{"compound": "tetragonal Ac2 O5 Re1", "space_group": "No. 87", "method": "DFT (r2SCAN)", "volume [Å³/atom]": 16.3}
{"compound": "La4ZnSn3", "space_group": "Pmm2", "method": "DFT (r2SCAN)", "volume [Å³/atom]": 31.4}
{"compound": "monoclinic Cl6 In1 Nb1", "space_group": "No. 12", "method": "r²SCAN+rVV10", "volume [Å³/atom]": 26.9}
{"compound": "monoclinic Br6 Cs3 Na1 Rb2", "space_group": "No. 12", "method": "r²SCAN+rVV10", "volume [Å³/atom]": 40.6}
{"compound": "orthorhombic Ca3 Ga2 P4", "space_group": "No. 58", "method": "DFT (r2SCAN)", "volume [Å³/atom]": 22.1}
{"compound": "hexagonal Al3 Cu1 Zr2", "space_group": "No. 191", "method": "DFT (r2SCAN)", "volume [Å³/atom]": 17.4}
{"compound": "tetragonal Mg4 Ni3 Sn8", "space_group": "No. 115", "method": "DFT (r2SCAN)", "volume [Å³/atom]": 21.5}
{"compound": "hexagonal Ba1 Ga4 Mg6", "space_group": "No. 187", "method": "DFT (r2SCAN)", "volume [Å³/atom]": 22.2}